Simulation summary

- TiN [Fm-3m], ordered alloy with Sc on 1 of 8 Ti sites, neutral Ti7ScN8 cell of symmetry Fm-3m, in tension along [100], other stresses relaxed: DFT (r2SCAN) minimum Ti–N distance at maximum stress among atoms that are neighbors in the unstrained crystal 2.05 Å, longest Ti-N distance at maximum stress among pairs that are neighbours in the undeformed lattice 2.45 Å, minimum Sc–N distance at maximum stress among atoms that are neighbors in the unstrained crystal 2.13 Å, longest Sc-N distance at maximum stress among pairs that are neighbours in the undeformed lattice 2.48 Å